alpha-Al2O3 (R-3c), vanadium (V, which isn't a vacancy) on Al's site, net spin 1 μB at charge +1 and 2 μB at charge 0 by DD-r2SCAN + one-dimensional multiphonon theory with HSE06 coupling (remark: from an extrapolated curve; depends on where the coupling is taken; such values missed their lab check badly, and real capture can be far faster) => hole capture cross section by direct multiphonon emission at 300 K for the defect in charge state 0 4.7e-21 cm²